Calculated properties

[Ru(HSO₄)(H₂O)₅]²⁺(aq) ⇌ [Ru(SO₄)(H₂O)₅]⁺(aq) + H⁺(aq), ligand, in any protonation state: sulfate by PBE0-D3(BJ)/SMD//B3LYP-D4 with no outer waters and a literature proton hydration energy (remark: the same calculation in ωB97M-V/SMD missed its lab check; the method's mean absolute error on like measurements is 4.1 log units) → pKa at 25 °C -9.9
reaction [CdCl(H₂O)₅]⁺(aq) ⇌ [CdCl(OH)(H₂O)₄](aq) + H⁺(aq) by r²SCAN-D4/SMD//B3LYP-D4 with 12 explicit outer waters (remark: the same calculation in ωB97M-V/SMD missed its lab check; the method's mean absolute error on like measurements is 2.6 log units) → pKa at 25 °C 9.4
the aqueous equilibrium HSO3⁻ ⇌ SO3²⁻ + H⁺, ligand, in any protonation state: sulfite by PBE0-D3(BJ)/SMD//B3LYP-D4 with no outer waters and a literature proton hydration energy (remark: the same calculation in ωB97M-V/SMD missed its lab check; the method's mean absolute error on like measurements is 3.8 log units) → pKa at 25 °C 17.2
solution-phase equilibrium [WO₂(C₂H₃O₂)(OH)₂(H₂O)]⁻ ⇄ [WO₂(C₂H₃O₂)(OH)₃]²⁻ + H⁺ (solvent: water), ligand, in any protonation state: acetate by ωB97M-V/SMD//B3LYP-D4 with 12 explicit outer waters (remark: this method missed its lab check; the method's mean absolute error on like measurements is 1.6 log units) → pKa at 25 °C 8.4, standard Gibbs energy of reaction at 25 °C 48.2 kJ/mol
aqueous-phase deprotonation reaction C₃H₈NO₂S⁺ → C₃H₇NO₂S + H⁺, ligand, in any protonation state: L-cysteinate by ωB97M-V/SMD//B3LYP-D4 with 12 explicit outer waters (remark: the method's mean absolute error on like measurements is 1.1 log units) → pKa at 25 °C 1.6, standard Gibbs energy of reaction at 25 °C 9.4 kJ/mol
aqueous-phase deprotonation step [Sn(HO₂)(OH)₃(H₂O)₂] → [Sn(HO₂)(OH)₄(H₂O)]⁻ + H⁺, ligand, in any protonation state: peroxide by ωB97M-V/C-PCM//B3LYP-D4 with no outer waters and a literature proton hydration energy (remark: the same calculation in ωB97M-V/SMD missed its lab check) → pKa at 25 °C 2.7
aqueous-phase deprotonation step [MoF(OH)₃(H₂O)₂] → [MoF(OH)₄(H₂O)]⁻ + H⁺ by ωB97M-V/SMD//B3LYP-D4 with 12 explicit outer waters (remark: this method missed its lab check; the method's mean absolute error on like measurements is 1.6 log units) → pKa at 25 °C 6.1, standard Gibbs energy of reaction at 25 °C 34.8 kJ/mol
the aqueous equilibrium [Rh(H2O)6]³⁺ ⇌ [Rh(OH)(H2O)5]²⁺ + H⁺ by ωB97M-V/SMD//B3LYP-D4 with no outer waters and a literature proton hydration energy (remark: this method missed its lab check; the method's mean absolute error on like measurements is 4.1 log units) → pKa at 25 °C -5.2, standard Gibbs energy of reaction at 25 °C -29.8 kJ/mol
solution-phase equilibrium [WO₂(C₂O₄)(OH)(H₂O)]⁻ ⇄ [WO₂(C₂O₄)(OH)₂]²⁻ + H⁺ (solvent: water), ligand, in any protonation state: oxalate by r²SCAN-D4/SMD//B3LYP-D4 with 12 explicit outer waters (remark: the same calculation in ωB97M-V/SMD missed its lab check; the method's mean absolute error on like measurements is 2.6 log units; a structure keeps a stray imaginary mode) → pKa at 25 °C 2.2
solution-phase equilibrium [SeO₂(OH)]⁻ ⇄ [SeO₃]²⁻ + H⁺ (solvent: water) by r²SCAN-D4/SMD//B3LYP-D4 with no outer waters and a literature proton hydration energy (remark: the same calculation in ωB97M-V/SMD missed its lab check; the method's mean absolute error on like measurements is 4.0 log units) → pKa at 25 °C 16.4
H⁺ release from [Cu(NH₃)₃(H₂O)₂]²⁺ yielding [Cu(NH₃)₃(OH)]⁺ + H₂O in water by ωB97M-V/SMD//B3LYP-D4 with no outer waters and a literature proton hydration energy (remark: this method missed its lab check; the method's mean absolute error on like measurements is 4.1 log units) → pKa at 25 °C 6.8, standard Gibbs energy of reaction at 25 °C 38.9 kJ/mol
the aqueous equilibrium [AuCl3(H2O)] ⇌ [AuCl3(OH)]⁻ + H⁺ by r²SCAN-D4/SMD//B3LYP-D4 with 12 explicit outer waters (remark: the same calculation in ωB97M-V/SMD missed its lab check; the method's mean absolute error on like measurements is 2.6 log units) → pKa at 25 °C -0.7
[Co(C₃H₄N₂)(H₂O)₅]³⁺(aq) ⇌ [Co(C₃H₄N₂)(OH)(H₂O)₄]²⁺(aq) + H⁺(aq), ligand, in any protonation state: pyrazole by r²SCAN-D4/SMD//B3LYP-D4 with 12 explicit outer waters (remark: the same calculation in ωB97M-V/SMD missed its lab check; the method's mean absolute error on like measurements is 2.6 log units) → pKa at 25 °C -1.8
ionization of aqueous C₂H₈O₇P₂ to C₂H₇O₇P₂⁻ and H⁺, ligand, in any protonation state: 1-hydroxyethane-1,1-diphosphonate by ωB97M-V/SMD//B3LYP-D4 with no outer waters and a literature proton hydration energy (remark: this method missed its lab check; the method's mean absolute error on like measurements is 3.0 log units) → pKa at 25 °C -3.7, standard Gibbs energy of reaction at 25 °C -21.0 kJ/mol
ionization of aqueous HNO₃ to NO₃⁻ and H⁺, ligand, in any protonation state: nitrate by DLPNO-CCSD(T)/CBS//B3LYP-D4 plus ωB97M-V/SMD solvation with no outer waters and a literature proton hydration energy (remark: the same calculation in ωB97M-V/SMD missed its lab check; the method's mean absolute error on like measurements is 3.2 log units) → pKa at 25 °C -2.7
aqueous-phase deprotonation step [WO(O₂)₂(H₂O)₂] → [WO(O₂)₂(OH)(H₂O)]⁻ + H⁺, ligand, in any protonation state: peroxide by ωB97M-V/SMD//B3LYP-D4 with no outer waters and a literature proton hydration energy (remark: this method missed its lab check; the method's mean absolute error on like measurements is 4.1 log units) → pKa at 25 °C -5.2, standard Gibbs energy of reaction at 25 °C -29.7 kJ/mol